[rev-vdW-DF2] ordered PdTeSe₀.₅S₀.₅ in Pm, substitutional chlorine impurity at the selenium site, 1 in 4 (remark: doubtful: it includes the strain energy of another functional's geometry): substitution energy = -0.40 eV
[PBEsol] Pd₄Se (001) in P4̄2₁c, 11.3 Å film: surface energy = 1.45 J/m²
[PET-OMat-S (machine-learned potential)] orthorhombic zinc monoantimonide, substitutional tin impurity at the antimony site, 1 in 16: substitution energy = 0.45 eV
[PBEsol] zinc zirconate (ZnZrO₃) in R3c: formation energy = -2.62 eV per atom